First-principles data

At the scalar-relativistic PBE0 level, the Nb + Os system (two neutral atoms in free space) (lowest electronic state found, head-on collision, by centre-of-mass energy) (remark: not checked against measurements) shows a distance of closest approach (at 300 eV) of 0.942 Å, a distance of closest approach (at 1000 eV) of 0.714 Å and a distance of closest approach (at 3000 eV) of 0.525 Å.
According to HSE06 on r2SCAN geometries, an O atom (bonded to 2 In, 1 Ga and 1 Zn; 3.77 Å from the defect) at an O vacancy (charge 0; the missing O was bonded to 1 In and 2 Ga; nearest metals Ga at 1.2 Å, In at 1.9 Å, Ga at 2.1 Å, Ga at 3.3 Å and Zn at 3.4 Å) in amorphous phase of In-Ga-Zn-O with 2:1:2 cation stoichiometry (remark: such values missed their lab check; a learned potential made the glass; it may ionize in a larger cell) has a quadrupole coupling C_Q of ¹⁷O of 3.64 MHz.
According to r2SCAN with semicore states, an O atom (bonded to 3 In and 1 Zn at 2.10 to 2.27 Å) in amorphous phase of In-Ga-Zn-O with 2:1:1 cation stoichiometry (defect-free, quenched sample 2) (remark: such values missed their lab check; a learned potential made the glass) has a quadrupole coupling C_Q of ¹⁷O of -1.81 MHz.
At the r²SCAN level, a Zn atom (bonded to 5 O; 2.25 Å from the defect) at interstitial H (charge +1; as a hydroxyl; nearest metals Zn at 2.2 Å, Ga at 2.3 Å, In at 2.4 Å, In at 2.6 Å and Zn at 2.7 Å) in InGaZnO₄ in the amorphous phase (remark: such values missed their lab check; a learned potential made the glass; the sign means little, as η is near 1) shows a quadrupole coupling C_Q of ⁶⁷Zn of 21.4 MHz and a field-gradient asymmetry η of 0.93.
At the transition-state theory on optB88-vdW//r2SCAN+rVV10 level, the reaction MoCl5 → MoCl4* + Cl* at a full inhibitor layer of pinacolborane (bound by HBpin → BC6H12O2* + ½ H2; 2.6 per nm²) on bare Mo(110) slab (1.54 nm² cell, gas at 10 Pa) (remark: not checked against measurements; a product has no bond to the surface, and might desorb; an unconfirmed saddle; each molecule is taken to wait as the bound ion; with estimated vibrations) shows a log10 of the reverse rate constant in s⁻¹ (400 °C) of 0.6.
According to CCSD(T)//ωB97X-D3(BJ), the gas-phase dissociation MoO(OMe) → Mo(OMe) + O (remark: not checked against measurements; some of this molecule's thresholds have a large triples correction) has a bond dissociation energy at 0 K of 6.89 eV.
According to r2SCAN+rVV10//rev-vdW-DF2, H adatom overlayer on Rh(111) (1.01 nm² cell) (remark: the slab's lower magnetic state isn't used) has a mean formation energy per adsorbate (13.9 per nm², against H2(g)) of -0.62 eV, a mean formation energy per adsorbate (15.9 per nm², against H2(g)) of -0.62 eV, a mean formation energy per adsorbate (19.9 per nm², against H2(g)) of -0.46 eV and a mean formation energy per adsorbate (23.8 per nm², against H2(g)) of -0.38 eV.
At the RPBE//r2SCAN+rVV10 level, the etch reaction PdCl2(s) + Hacac(g) → PdCl(acac)(g) + HCl(g) of bulk crystalline PdCl₂ (Pnnm) (remark: only r2SCAN+rVV10 has a lab check's verdict) shows an overall reaction energy per atom removed of 1.13 eV.
According to r²SCAN, Hf-site W (W_{Hf}) in ferroelectric orthorhombic hafnium oxide (remark: the spin is unsure) has a unpaired electrons (charge -4) of 0.0, a local moment on the W atom (charge +1, in its PAW sphere) of 0.85 μB, a local moment on the W atom (charge 0, in its PAW sphere) of 1.68 μB, a local moment on the W atom (charge -1, in its PAW sphere) of 2.43 μB, a local moment on the W atom (charge -2, in its PAW sphere) of 1.66 μB and a local moment on the W atom (charge -3, in its PAW sphere) of 0.89 μB.
According to PBE0-D3(BJ), the gas-phase reaction Ru(cod)(CO)3 → Ru(CO)3 + cod (cod: 1,5-cyclooctadiene) (remark: not checked against measurements) has a reaction enthalpy at 298 K of 242.7 kJ/mol and a reaction entropy at 298 K and 1 bar of 208 J/(mol K).
According to rev-vdW-DF2, one O atom filling a single Ni vacancy 3.3 Å beneath the Ni/Si-terminated (010) facet of NiSi (axes b < a < c, O relaxes off the site) has a height of O above the clean surface's top atoms of -3.35 Å, a displacement of O from the lattice site of 1.14 Å, a distance from O to the nearest Si of 1.76 Å, a Bader charge of O of -1.69 e and a largest displacement of a host atom of 0.34 Å.
According to GGA-PBEsol, Pt3Sb2 (Ibam) (r2SCAN structure, axes c < a < b) has a product ρλ of resistivity and mean free path (constant mean free path, along a) of 27.2 ×10⁻¹⁶ Ω m², a product ρλ of resistivity and mean free path (constant mean free path, along b) of 20.9 ×10⁻¹⁶ Ω m², a product ρλ of resistivity and mean free path (constant mean free path, along c) of 21.7 ×10⁻¹⁶ Ω m² and a product ρλ of resistivity and mean free path (constant mean free path, from the conductivity's mean over directions) of 22.9 ×10⁻¹⁶ Ω m².
At the transition-state theory on rev-vdW-DF2//r2SCAN+rVV10 (no better than guessing on published processes) level, the initial uptake of GeCl4 with no inhibitor on bare Si(100), with buckled dimers (p(2×2)) versus dried amorphous SiO2, with strained, exposed Si and 1.4 free OH per nm² (precursor at 10 Pa) (remark: this method missed its lab check on sticking probabilities; first steps on ideal surfaces, not a film's selectivity; one patch of a glass that a learned potential made; the limits are for a further step that takes 1 s or no time; the slab has a lower form; this approach missed its lab check on selectivity; uptake on bare Si may be too low) shows a lower limit of log10 of the uptake rate on bare Si over that on dried SiO2 (400 °C) of 3.6, a lower limit of log10 of the uptake rate on bare Si over that on dried SiO2 (500 °C) of 3.2, a lower limit of log10 of the uptake rate on bare Si over that on dried SiO2 (600 °C) of 3.0, a upper limit of log10 of the uptake rate on bare Si over that on dried SiO2 (400 °C) of 7.4, a upper limit of log10 of the uptake rate on bare Si over that on dried SiO2 (500 °C) of 6.6 and a upper limit of log10 of the uptake rate on bare Si over that on dried SiO2 (600 °C) of 5.9.
At the PBEsol ΔSCF on r2SCAN+rVV10 geometries level, a Ge atom (in Br2Ge; bonded to 2 Br, and to 3 Cu of the surface) of reacted GeBr4 (split into Br2Ge (on Cu) and 2 × Br (on Cu)) on bare Cu(111) (coverage 1.14 per nm²) (remark: not checked against measurements; a 3p hole stands in for the 3d one; other products may be lower) shows a core-level Ge 3d5/2 binding-energy shift (relative to Ge bonded to 4 Br in gaseous GeBr4, after adding the adsorbate-free surface's work function) of -4.11 eV.
At the transition-state theory on rev-vdW-DF2//r2SCAN+rVV10 level, the reaction CoCp(CO)2 → Co(C5H5)(CO)* + CO* (CoCp(CO)2 = dicarbonyl(cyclopentadienyl)cobalt) on bare W(110) (1.13 nm² cell, gas at 10 Pa) (remark: this method missed its lab check on sticking probabilities; an upper limit; no saddle was found; the adsorbed molecule has a nearly broken bond) shows a log10 of the net rate per site in s⁻¹, ignoring competing reactions (150 °C) of 4.3, a log10 of the net rate per site in s⁻¹, ignoring competing reactions (250 °C) of 4.2, a log10 of the net rate per site in s⁻¹, ignoring competing reactions (350 °C) of 4.2 and a log10 of the net rate per site in s⁻¹, ignoring competing reactions (450 °C) of 4.2.
At the ωB97M-V//ωB97X-D3(BJ) level, the gas-phase reaction Al(CH3)3 + cyclo[NHSiH2NHSiH2] → Al(cyclo[NSiH2NHSiH2])(CH3)2 + CH4 (second reactant: a molecular model of a silazane ring of two Si; surface modeled: silicon nitride) (remark: not checked against measurements; a structure keeps a stray imaginary mode) shows a reaction enthalpy at 298 K of -122.4 kJ/mol, a Gibbs energy of reaction at 100 °C and 1 bar of -111.5 kJ/mol, a Gibbs energy of reaction at 200 °C and 1 bar of -107.8 kJ/mol, a Gibbs energy of reaction at 300 °C and 1 bar of -103.8 kJ/mol and a Gibbs energy of reaction at 400 °C and 1 bar of -99.6 kJ/mol.
According to PBEsol at r2SCAN's lattice, a C–Zr defect pair (C_{O}–Zr_{Ga}) in β-gallium oxide (C2/m) (charge -1, at a 6-fold site of Ga and a 4-fold site of O, C1 symmetry) has a mean distance from C to 2 Ga neighbours (for the defect's C) of 1.892 Å.
At the PBEsol + Landauer transport level, the hcp Ru(0001) / 12.3 N atoms per nm² / hcp Ru(0001) junction (listed from the bottom up, close-packed rows parallel) (remark: the same calculation in r2SCAN missed its lab check on sharp joins of pure metals; an idealized interface) shows a specific resistance of 1.08 fΩ m², a mean electron reflection probability of 64.6 % and a Landauer conductance per area of 0.5988 ×10¹⁵ S/m².
According to r²SCAN, Si-site As (As_{Si}) in α-quartz silica (charge -1) (remark: such values missed their lab check) has an initial-state O 1s binding-energy shift from the perfect crystal (one atom 3.6 Å from the defect's centre, the lower in value of 2 sorts there) of -0.93 eV, an initial-state O 1s binding-energy shift from the perfect crystal (one atom 3.6 Å from the defect's centre, the higher in value of 2 sorts there) of -0.84 eV, an initial-state O 1s binding-energy shift from the perfect crystal (mean over 2 atoms 3.8 Å from the defect's centre, the lower in value of 2 sorts there) of -1.02 eV and an initial-state O 1s binding-energy shift from the perfect crystal (one atom 3.8 Å from the defect's centre, the higher in value of 2 sorts there) of -0.55 eV.
At the RPBE//rev-vdW-DF2 level, the reaction HCl* → Cl* + H* on Si-terminated CoSi2(111) precovered with 8.1 Cl per nm² (1.12 nm² cell) (remark: the barrier may be too high, as the path starts above the reactants' lowest state; the surface itself rearranges) shows an energy of the transition state relative to the gas-phase reactant of 2.61 eV and an energy of the transition state less that on the clean surface, both relative to the gas of 2.25 eV.
According to HSE06-D3(BJ)//r2SCAN+rVV10, the etch step (*Ge)2(*GeH)SiH + F2(g) → (*Ge)(*GeH)SiHF + *GeF (F2 breaking the Si-Ge back bond; Ge in place of three of the site's Si neighbours) on Si(100)-(2×1), with one H on each dimer atom (1.18 nm² cell) (remark: not checked against measurements) has a reaction energy (from the separated reactants to the product) of -6.04 eV.
At the HISS level, hydrogen at an interstitial site near the interface of nitrided SiO₂ with the polar basal faces of 4H-SiC (1.0 Å into the amorphous SiO2 from interface 2, the C face, (000-1), of 4H-SiC against nitrided SiO2, bonded to 1 O at charge +1, bonded to 1 O at charge -1, Fermi level at the VBM of 4H-SiC, against H2 molecules) (remark: one site in one model; not checked against measurements) shows a formation energy (charge +1) of -1.15 eV.
According to optB88-vdW//rev-vdW-DF2, CH₃Cl(ads) on Al₃Sc(111) with Al/Sc termination (remark: the same calculation in rev-vdW-DF2 missed its lab check on binding energies) has a harmonic free energy of adsorption at 10 Pa (200 °C) of 0.44 eV, a harmonic free energy of adsorption at 10 Pa (300 °C) of 0.65 eV and a harmonic free energy of adsorption at 10 Pa (400 °C) of 0.85 eV.
According to PBE0-D3(BJ), the gas-phase reaction Ga(Me-amd) + H2O → Ga(OH) + HMe-amd (Me-amd: N,N'-dimethylacetamidinato) has a magnitude of the transition state's imaginary frequency of 71 cm-1, a O-H distance in the transition state (breaking bond) of 1.019 Å, a Ga-N distance in the transition state (breaking bond) of 2.763 Å, a N-H distance in the transition state (forming bond) of 1.634 Å and a Ga-O distance in the transition state (forming bond) of 2.305 Å.
At the rev-vdW-DF2 level, the RuAl(110) slab with one Si atom substituted at the Ru site 2.1 Å below its Al/Ru-terminated surface shows a height of Si above the clean surface's top atoms of -1.85 Å, a displacement of Si from the lattice site of 0.26 Å, a distance from Si to the nearest Ru of 2.41 Å, a distance from Si to the nearest Al of 2.69 Å, a Bader charge of Si of -0.08 e and a largest displacement of a host atom of 0.45 Å.
According to LAK + Boltzmann transport with a constant mean free path, MAX-phase V₂GaC (r2SCAN structure) (remark: the same calculation in r2SCAN missed its lab check) has an apparent carrier density from the size of the mean Hall coefficient at 295 K of 8.94 ×10²² cm⁻³ and a Hall mobility at 295 K per nm of mean free path of 0.587 cm²/(V s).
At the LAK + Landauer transport level, interstitial F at the Σ3 (112)[11̄0] symmetric tilt grain boundary in CsCl-type NiAl (2.49 solute atoms per nm²) (remark: the same calculation in r2SCAN missed its lab check on pure metals' clean boundaries; the solute changed the boundary's structure; may not be converged) shows a specific resistance added to the clean boundary's of 0.158 fΩ m², a specific resistance of 0.464 fΩ m², a mean electron reflection probability of 32.7 % and a Landauer conductance per area of 0.7037 ×10¹⁵ S/m².
At the ωB97M-V//ωB97X-D3(BJ) level, the gas-phase dissociative electron attachment e⁻ + GeH3(NEt2) → GeH2(NEt2)⁻ + H (remark: not checked against measurements) shows a thermochemical threshold energy at 0 K of 1.77 eV.
At the r²SCAN level, indium phosphide (F4̄3m) (in biaxial tension in (100), equal strains in the plane, free along its normal) shows a strain energy (at 0.8% biaxial strain) of 1.0 meV/atom, a strain energy (at 2% biaxial strain) of 5.8 meV/atom, a strain energy (at 4% biaxial strain) of 22.1 meV/atom, a strain energy (at 6% biaxial strain) of 47.4 meV/atom, a strain energy (at 8% biaxial strain) of 80.5 meV/atom and a strain energy (at 10% biaxial strain) of 120.4 meV/atom.
At the r2SCAN+rVV10 level, the reaction Mo(CO)6 → Mo(CO)5* + CO at a full inhibitor layer of methanesulfonic acid (bound by MeSO3H + NH2* → CH3SO3* + NH3; 3.4 per nm²), less one molecule per cell, on amorphous Si3N4 with 4.3 NH2 and 4.3 NH per nm² (1.16 nm² cell) (remark: one patch of a glass that a learned potential made; the slab has a lower form) shows a Bader charge of the reacting N atom at the transition state of -1.61 e, a Bader charge of the reacting Mo atom at the transition state of 1.42 e and a Bader charge of the reacting C atom at the transition state of 1.12 e.
According to LDA, polar orthorhombic (Pca21) Hf0.5Zr0.5O2 with Gd on 12.5% of the cation sites, Ge on 6.25% of the cation sites and compensating vacancies on 3.12% of the O sites (stress-free, one quasi-random Hf13Zr13Gd4Ge2O62 cell, single domain, axis 1 the long one and 3 along the polarization as counted from fluorite) (remark: not checked against measurements) has a piezoelectric constant d33 of -2.7 pm/V, a piezoelectric constant d31 of 4.2 pm/V, a piezoelectric constant d32 of -2.0 pm/V, a piezoelectric constant d15 of 12.8 pm/V, a piezoelectric constant d24 of 17.3 pm/V and a piezoelectric constant d33,f of a clamped film (along c) of -1.97 pm/V.
At the r²SCAN level, wurtzite GaN with Lu on 25% of the cation sites (stress-free, one quasi-random Ga36Lu12N48 cell, single domain) (remark: the same calculation in r2SCAN+rVV10 missed its lab check) shows a piezoelectric constant d33 of 9.0 pm/V, a piezoelectric constant d31 of -3.8 pm/V, a piezoelectric constant d15 of -3.5 pm/V and a piezoelectric constant d33,f of a clamped film (along c) of 5.60 pm/V.